HSE03 run on WSeTe, nanosheet (remark: doubtful) finished: ionization energy = 4.86 eV